Computed values

| crystal | symmetry | theory | G_Hill [GPa] | E_VRH [GPa] | elastic stiffness c11 [GPa] | elastic stiffness c12 [GPa] | elastic stiffness c13 [GPa] | elastic stiffness c33 [GPa] |
|---|---|---|---|---|---|---|---|---|
| YSc2AlO6 | R3 | MACE-MPA-0+D3(BJ) (machine-learned potential) | 79.85 | 208.1 | 309.0 | 145.9 | 108.6 | 254.2 |